DFT results

LDA gives monoclinic Na2ScSbTe4 in P2/m (remark: doubtful: it includes the strain energy of another functional's geometry) a ΔHf of -0.80 eV/atom.

rev-vdW-DF2 gives Cs3KH4 in Pm-3m a ΔHf of 0.02 eV/atom.

HSE06 predicts that orthorhombic Ru2Cu2Co in Immm (remark: doubtful: it relaxed to a cell whose proportions differ from the given one's by over 8%) has a ΔHf of 0.14 eV/atom.

rVV10 gives monoclinic ordered YOI0.75Br0.25 in Cm a ΔHf of -3.02 eV/atom.

r²SCAN+D3(BJ) gives ScPd5P in P4/mmm a ΔHf of -0.83 eV/atom.

GGA-PBEsol gives hexagonal AgZr6Sn in P-6m2 a ΔHf of -0.22 eV/atom.

r²SCAN predicts that monoclinic Lu2BiAsO8 in C2 has a ΔHf of -2.36 eV/atom.

PET-OMat-S+D3(BJ) (machine-learned potential) predicts that monoclinic ScSb3Se4Te2 in Pm has a ΔHf of -0.51 eV/atom.

SevenNet-l3i5 (machine-learned potential) predicts that orthorhombic NiAsSe in Pmn2_1 has a ΔHf of -0.32 eV/atom.

optB86b-vdW predicts that cubic ordered Y3Al0.5Ga0.5N in Fm-3m has a ΔHf of -1.09 eV/atom.

r²SCAN gives Mg3Zn2S3Se2 in R3m a ΔHf of -1.33 eV/atom.

MACE-MPA-0 (machine-learned potential) gives orthorhombic Nb4PdAg in Cmmm a ΔHf of -0.08 eV/atom.

PET-OMAD-S (machine-learned potential) predicts that rhombohedral CsScSe2 in R-3m has a ΔHf of -1.61 eV/atom.

MACE-MPA-0 (machine-learned potential) predicts that orthorhombic BaPtGaSn2 in Imm2 has a ΔHf of -0.67 eV/atom.

LDA gives tetragonal HfTiMoNi in P4mm (remark: doubtful: it includes the strain energy of another functional's geometry) a ΔHf of -0.26 eV/atom.

SevenNet-l3i5 (machine-learned potential) gives tetragonal Ti4WRu3 in P4/mmm a ΔHf of -0.60 eV/atom.